Within LC-ωPBE, an N dangling bond (backed by two Si) near the interface of Si3N4 on GaN(1-100) (3.1 Å into the amorphous Si3N4 from interface 1, total charge 0, reaction: N• + H2 → N-H + H) (remark: one path at one site in one model; not checked against measurements) is found to have an EIS − E(DB⁰) − E(H2, gas) of 0.78 eV, an apparent reaction barrier measured from the isolated neutral dangling bond and gaseous H2 of 1.06 eV, an energy of the reaction-path end point relative to the neutral dangling bond and H2 at infinite separation of 0.10 eV and a reaction energy at infinite separation of reactants and products of -0.13 eV.
Within HSE06 on r²SCAN geometries, an H atom (neighbours Ga at 1.54 Å (which has 3 O); nearest O at 2.45 and 2.68 Å) at interstitial H (charge -1; as H on metal; nearest metals Ga at 1.5 Å, Ga at 2.6 Å, Ga at 2.9 Å, In at 2.9 Å and Ga at 3.0 Å) in amorphous In-Ga-O with In:Ga = 1:1 (remark: such values missed their lab check, which had only other elements; a learned potential made the glass; usually not the lowest form at this charge; includes a lasting rearrangement of the glass) is found to have a ²H quadrupole coupling C_Q (eQV_zz/h) of 0.081 MHz and an electric field gradient asymmetry parameter of 0.04.
Ru(Me-amd)2(CO)2 adsorbed on Ru(0001) precovered with 5.7 CO per nm² (1.59 nm² cell, Me-amd: N,N'-dimethylacetamidinate) was studied in rev-vdW-DF2, where its nearest-neighbour distance from adsorbate Ru to surface Ru equals 2.75 Å, its minimum adsorbate–surface N–Ru distance equals 2.13 Å, its minimum adsorbate–surface H–Ru distance equals 1.98 Å, its minimum adsorbate–surface C–Ru distance equals 2.01 Å, its longest C-N bond length in the adsorbate equals 1.48 Å and its C-C bond length of the adsorbed species equals 1.50 Å.
Within PBEsol ΔSCF on r²SCAN+rVV10 geometries, an N atom (in C16H41N4Ta; bonded to C and Ta) of reacted Ta(NtBu)(NEt2)3 (turned into C16H41N4Ta (with H2 from the slab, on O)) on amorphous Al2O3 with 7.2 OH per nm² (coverage 0.45 per nm²) (remark: its lab check passed, but had no case like this; one small patch, and a learned potential made the glass; the surface is metastable, as it has a lower form; other products may be lower) is found to have a N 1s binding energy (referenced to the vacuum level of the adsorbate-free surface, calibrated to one measured line) of 401.75 eV.
Within HSE06 on r²SCAN geometries, an extra Mg atom in amorphous SiOₓ with x = 1.75 (charge 0, mean over cells) (remark: not checked against measurements; the glass is a bond-switching model; an electronic state is unsure) is found to have an activation barrier for moving 10 Å from the ground-state site of 2.70 eV.
One impact of a neutral 25 eV Kr atom on clean (100) surface of TiN (at normal incidence, lateral offsets 1.08 Å from N at the top and 1.12 Å from Ti 0.2 Å down from the top, surface at 0 K, at F_max on the projectile) was studied in r²SCAN molecular dynamics (remark: one trajectory, not a mean), where its force F exerted on the projectile equals 26.1 eV/Å, its projectile–nearest Ti distance equals 1.86 Å, its depth of the projectile relative to the highest host atom (positive below, negative above) equals -1.09 Å and its kinetic energy of the projectile equals 8.47 eV.
Within RPBE + harmonic transition-state theory on rescaled r²SCAN geometries and vibrations, P migration by the interstitial mechanism in Ru2Al3 (I4/mmm) (in the fastest direction, within the (001) plane, under 1 bar each of PH3 and H2, as if the solution stayed dilute and no compound formed) (remark: not checked against measurements) is found to have a base-10 logarithm of the permeability in atoms per meter per second at 100 °C of -26.4, a base-10 logarithm of the permeability in atoms per meter per second at 400 °C of -4.6 and a base-10 logarithm of the permeability in atoms per meter per second at 800 °C of 5.6.
a single Cu adatom on Pt(111) with a quarter monolayer of S was studied in r²SCAN+rVV10 (remark: the program warned about an electronic state; the added element's arrangement is assumed), where its nearest-neighbour distance to Pt at the saddle point for the most facile hop equals 2.43 Å, its elevation above the unadsorbed surface's outermost atom at the activated state of the easiest hop equals 0.39 Å, its Bader partial charge at the lowest-barrier hop's transition state equals 0.44 e and its magnitude of the adatom's Hirshfeld magnetic moment (spin only) at the easiest hop's transition state equals 0.00 Bohr magnetons.
A freestanding 3.1 nm thick membrane with (110) surface orientation, made of PtAl (P213, cubic) (54-layer slab, Al-terminated on both sides, surface layer 0.65 Å above the next Al/Pt layer before relaxation) was studied in RPBE on rescaled r²SCAN geometries (remark: this method missed its lab check on elements' work functions), where its electron work function equals 4.53 eV.
Within rev-vdW-DF2, an ordered monolayer of the amine C8H19N (R-NH2 → RNH2*, R = octyl) on bare Rh(111) (4.02 molecules per nm², 1 per cell) (remark: this kind of calculation missed its lab check; such changes were mostly too negative) is found to have a Φ_coated − Φ_uncoated of -2.88 eV.
A C atom (bonded to 2 H, N and C; one of 4 alike) of intact adsorbed Hf(NEtMe)4 on amorphous SiO2 with 4.1 F per nm² (coverage 0.69 per nm²) was studied in r²SCAN on r²SCAN+rVV10 geometries (remark: one small patch, and a learned potential made the glass; the surface is metastable, as it has a lower form), where its Q_Bader of C (ground state) equals 0.46 e, its C Bader charge (core-hole state, incl. hole charge) equals -0.70 e, its adsorbate's uptake of Bader electrons in response to core ionisation (overstates the charge transfer) equals 0.08 and its CLS_max − CLS_min for C 1s over like atoms (initial state) equals 0.41 eV.
Within PBEsol ΔSCF on r²SCAN+rVV10 geometries, a C atom (bonded to 3 H and N; one of 8 alike) of intact adsorbed Zr(NMe2)4 on amorphous HfO2 with 6.7 OH per nm² (coverage 0.84 per nm²) (remark: not checked against measurements; one small patch, and a learned potential made the glass; at best metastable, as a reacted form is lower; a bond of the surface opens) is found to have a C 1s chemical shift relative to C bonded to 3 H and N in gaseous tetrakis(dimethylamido)zirconium, averaged over 8 such atoms of -0.57 eV.
An O atom (bonded to 4 Hf at 2.05 to 2.64 Å; 3.0 Å from the defect's centre; 5.6 Å into the amorphous HfO2 from the other interface) at an O vacancy with added F (charge +1; 5.5 Å into the amorphous HfO2 from the interface) in a stack of amorphous HfO2 on amorphous In2O3 was studied in HSE06 ΔSCF (remark: atoms' shifts narrowly missed their lab check; one small model of the interface; includes this model's interface dipole), where its core-level shift (CLS) of O 1s from its mean binding energy inside the pristine (defect-free) amorphous In2O3 equals 0.20 eV.
The etch step CF3I(g) → CF3 (on 2 Mg and 1 O) + I (on 2 Mg), with the surface's Mg-O parted (CF3I breaking its C-I bond) on bare MgO(100) slab (cell area 1.41 nm²) was studied in transition-state theory on rev-vdW-DF2//r²SCAN+rVV10 (remark: not checked against measurements; a lower path may exist), where its log₁₀[r(1 Torr, 25 °C)/s⁻¹] for reaction from the gas phase (r per free site) equals -27.8, its log₁₀[r(1 Torr, 250 °C)/s⁻¹] for reaction from the gas phase (r per free site) equals -15.3, its log₁₀[r(1 Torr, 600 °C)/s⁻¹] for reaction from the gas phase (r per free site) equals -8.4, its log10 of the rate constant in s⁻¹ for reaction from the adsorbed state at 25 °C equals -21.1, its log10 of the rate constant in s⁻¹ for reaction from the adsorbed state at 250 °C equals -6.6 and its log10 of the rate constant in s⁻¹ for reaction from the adsorbed state at 600 °C equals 1.1.
Within transition-state theory with Eckart tunneling on CCSD(T)//ωB97X-D3(BJ), the protonolysis reaction MoO2Cl2(g) + HBr(g) → MoO2BrCl(g) + HCl(g) (remark: the same calculation in ωB97M-V missed its lab check on rates; its basis overbinds saddles with such heavy atoms, so the barrier is probably too low) is found to have a common logarithm of the high-pressure limiting rate coefficient in cm³ molecule⁻¹ s⁻¹ at 100 °C of -20.4, a common logarithm of the high-pressure limiting rate coefficient in cm³ molecule⁻¹ s⁻¹ at 200 °C of -18.9, a common logarithm of the high-pressure limiting rate coefficient in cm³ molecule⁻¹ s⁻¹ at 300 °C of -17.9 and a common logarithm of the high-pressure limiting rate coefficient in cm³ molecule⁻¹ s⁻¹ at 400 °C of -17.2.
An ordered monolayer of the phosphonic acid C4H11O3P (R-PO(OH)2 → RPO3* + H2, R = butyl) on bare (110) surface of RuAl (Γ = 3.19 molecules nm⁻², 2/cell) was studied in rev-vdW-DF2 (remark: not checked against measurements; r2SCAN+rVV10's magnetism here may be an artefact), where its work function of the unfunctionalized surface equals 4.96 eV.
Within DD-PBE0 on HSE06 geometries, a Ga–La defect pair (Ga_Zr–La_Zr) in monoclinic ZrO2 (P21/c, monoclinic) (charge -1, spin 1/2, about C1 symmetry, nucleus: Ga with 5 O at 1.91 to 2.05 Å, part of the defect, 2.89 Å from the atom with the most spin) (remark: this charge is never the stable one; the isotropic part lacks core polarization) is found to have an A_iso(⁶⁹Ga) of -38.1 MHz and a dipolar hyperfine coupling T(⁶⁹Ga) (A∥ = A_iso + 2T) of 0.46 MHz.
Within DD-r²SCAN, Hf on Si's site next to Hf on Si's site in beta-Si3N4 (P63/m) (in its lowest form at each charge) (remark: not checked against measurements) is found to have a lowest principal value of the force dipole tensor at defect charge q = -2, Fermi level at the top of the valence band (positive when it dilates the crystal) of 27.7 eV, an intermediate principal value of the elastic dipole tensor (positive = expansive) for charge state -2, Fermi level at the VBM of 41.7 eV and a highest principal component of the elastic dipole tensor, P_max (charge state -2, Fermi level at the valence band maximum, positive for expansion of the host) of 53.0 eV.
Within r²SCAN ΔSCF on r²SCAN+rVV10 geometries, a Cl atom (in Cl3Hf; bonded to Hf, and to In of the surface) of reacted HfCl4 (split into Cl3Hf (on In and O) and Cl (on In)) on hydroxylated bixbyite In2O3(111), with 3.4 bridging OH per nm² (coverage 0.56 per nm²) (remark: not checked against measurements; other products may be lower) is found to have a Cl 2p3/2 binding energy shift relative to Cl bonded to Hf in gas-phase HfCl4 of -3.42 eV, an initial-state component of the Cl 2p3/2 binding energy shift with respect to Cl bound to Hf in gaseous HfCl4 of -2.09 eV and a core-hole screening part of the Cl 2p3/2 CLS relative to Cl bonded to Hf in an isolated HfCl4 molecule of -1.33 eV.
Within DFT (r2SCAN), interstitial chlorine atom at a 90° Shockley partial dislocation in Si (Fd-3m, cubic) (Burgers vector 1/6⟨112⟩, line along ⟨110⟩, glide plane (111), core structure: glide set, with the single-period reconstruction, one defect per 15.4 Å of line) is found to have a d_min(Cl–X) in bulk, X = any neighboring atom, charge state +1 of 2.14 Å and a Lowdin charge of Cl, bulk defect in charge state +1 of 0.00 e.
Within HSE06 ΔSCF on r²SCAN geometries, an O atom (neighbours Ga at 1.82 Å (which has 4 O), Ga at 1.93 Å (5 O), In at 2.19 Å (5 O), Zn at 2.31 Å (5 O); 2.58 Å from the defect) at an O vacancy (charge +2; the missing O was bonded to 2 In, 1 Ga and 1 Zn; nearest metals In at 2.3 Å, Zn at 2.3 Å, In at 2.9 Å, Ga at 2.9 Å and Ga at 3.4 Å) in amorphous In-Ga-Zn oxide (In:Ga:Zn = 2:3:1) (remark: not checked against measurements; a learned potential made the glass; without the cell's charged background, about 0.2 eV higher per unit of positive charge) is found to have an O 1s binding energy relative to the average for oxygen in the defect-free film of -0.04 eV.
Within optB88-vdW on rev-vdW-DF2 geometries, an ordered monolayer of the carboxylic acid C8H8O2 (R-COOH → RCOO* + H*, R = benzyl, H* on a surface anion) on bare AlN(10-10) (2.59 molecules per nm², 2 per cell) (remark: this kind of calculation missed its lab check; such changes were mostly too negative) is found to have a work function shift ΔΦ on coating (vacuum-level step, excluding band bending) of -1.42 eV.
Within HSE06 ΔSCF, an O atom (bonded to 1 H at 1.01 Å, 1 Zn at 2.09 Å and 2 In at 2.14 to 2.21 Å; bonded to the added H; 2.3 Å into the amorphous InGaZnO4 from the interface) at a Ga vacancy with added 2 H (charge -1; 2.4 Å into the amorphous InGaZnO4 from the interface) in a stack of a-SiO2 on a-InGaZnO4 (remark: atoms' shifts narrowly missed their lab check; one small model of the interface; includes a wider rearrangement of the stack; atoms move off their sites) is found to have an O 1s chemical shift relative to the same atom in the absence of the defect of 1.02 eV.
Within DFT (r2SCAN), vacancy-mediated Ti diffusion in IrSi (Pnma, orthorhombic) (Ir-substitutional, in a pair with V_Ir, axes chosen so that c > a > b) (remark: this method missed its lab check; an upper bound) is found to have a diffusion activation energy at constant vacancy concentration of 3.03 eV.
Within r²SCAN on r²SCAN+rVV10 geometries, the reaction Si-CH3 + CH3OH → Si-OCH3 + CH4 of one molecule with one Si-CH3 bond in Si30C10O55H30 model of organosilicate glass (SiCOH) with a methyl-to-silicon ratio of 1:3 (for one 1.83 Å Si–C bond selected for low product energy, attacked Si coordinated by 3 O and 1 C, leaving C by 3 H and 1 Si, at 110°, 111° and 112° to the breaking bond) (remark: the same calculation in r2SCAN+rVV10 missed its lab check on reaction energies; the glass is a bond-switching model) is found to have a final-state energy relative to the free reactant molecule and pristine glass (by-product in the gas phase, negative if exoergic) of -1.34 eV.
Within r²SCAN molecular dynamics, the Se knock-on in WSe2 (2H polytype (3 W neighbours), 150-atom box at 0 K on the r2SCAN+rVV10 lattice, knock-on velocity parallel to [-0.18 -0.82 1 0.12], 50° from head-on at a bonded neighbour, clearing the W atom 4.1 Å ahead by 0.8 Å) is found to have a max. PKA displacement (E_PKA = 6.91 eV) of 1.20 Å, a max. PKA displacement (E_PKA = 9.95 eV) of 1.52 Å, a max. PKA displacement (E_PKA = 14.3 eV) of 2.02 Å, a max. PKA displacement (E_PKA = 17.2 eV) of 2.34 Å, a max. PKA displacement (E_PKA = 20.6 eV) of 2.61 Å and a max. PKA displacement (E_PKA = 24.8 eV) of 2.81 Å.
Within ωB97M-V/C-PCM//B3LYP-D4, the reaction Ge(GeH3)(OH)2-GeH3 + HF2⁻ (Ge-Ge cleavage, aqueous, Ge cluster model) (1 extra explicit H2O, etchant concentration 1 mol/L, stepwise via adduct) (remark: this method missed its lab check; with so few waters the separated reactants lie too high, so the etchant seems too reactive) is found to have a Gibbs free energy of the reactant complex relative to the separated reactants at 25 °C of 13.2 kJ mol⁻¹, an activation free energy from the separated reactants to the first transition state (Ge–F bond formation) at 25 °C of 56.0 kJ mol⁻¹, a Gibbs energy change from the separated reactants to the first intermediate (adduct) at 25 °C of 29.8 kJ mol⁻¹, a Gibbs free energy of TS2 (Ge–Ge bond cleavage) relative to the separated reactants at 25 °C of 99.9 kJ mol⁻¹, a relative free energy of the bond-cleaved second intermediate bearing a new group on its center (25 °C, sum of isolated reactants set to zero) of 100.7 kJ mol⁻¹ and a Gibbs energy ΔG of transition state 3 (involving 2 hydrogen transfers) at 25 °C referenced to the reactants at infinite separation of 110.7 kJ mol⁻¹.
A surface Ge atom (bonded to 3 Ge, and to Si of the adsorbate; 0.4 Å below the adsorbate-free surface's top heavy atom) beside intact adsorbed Si2Cl6 on bare Ge(100) slab with p(2×2) dimer buckling (adsorption density 0.78 nm⁻²) was studied in PBEsol ΔSCF on r²SCAN+rVV10 geometries (remark: its lab check passed, but had no case like this; a 3p hole stands in for the 3d one; at best metastable, as a reacted form is lower), where its Ge 3d5/2 binding energy (referenced to the vacuum level of the adsorbate-free surface, calibrated to one measured line) equals 33.83 eV and its binding energy offset of the germanium 3d5/2 photoemission peak from the substrate's own peak equals 0.00 eV.
An O atom (bonded to 3 Ga; 3.68 Å from the defect) (the lower in coupling of 2 such) at an O vacancy holding two H (charge 0; as two H on metals; the missing O was bonded to 3 Ga; nearest metals Ga at 1.9 Å, Ga at 2.2 Å, Ga at 2.6 Å, Ga at 2.7 Å and Ga at 2.9 Å) in amorphous Ga2O3 was studied in HSE06 on r²SCAN geometries (remark: such values missed their lab check; a learned potential made the glass), where its ¹⁷O quadrupole coupling C_Q (eQV_zz/h) equals 5.89 MHz.
a single Mg adatom on Pd(111) was studied in RPBE (remark: the same calculation in r2SCAN+rVV10 missed its lab check on metal adatoms; the slab's magnetism may be an artefact), where its adatom binding energy relative to the free atom (negative = bound) equals -2.303 eV.
the surface reaction SiH(CH3)3_ads → Si(CH3)3_ads + H_ads on Ir(111) with 7.8 × 10¹⁴ cm⁻² of preadsorbed Cl (supercell area of 1.03 nm²) was studied in RPBE//rev-vdW-DF2 (remark: the search may have missed a lower arrangement of the layer; any barrier to entering the layer is left out), where its transition-state energy referenced to the vapor-phase reactant equals 1.78 eV.
The reaction O(surface) + 2 HCl(g) → 2 Cl(surface) + H2O(g) on pristine rutile GeO2(110) after substitution of 2 Cl for each of 3.7 O/nm² (1.07 nm² supercell) was studied in r²SCAN+rVV10 (remark: not checked against measurements; sensitive to the slab's thickness), where its ΔEr averaged over coverage from 0 to this value equals -0.82 eV and its coverage-averaged reaction energy, 2.8 nm⁻² → this coverage equals 0.12 eV.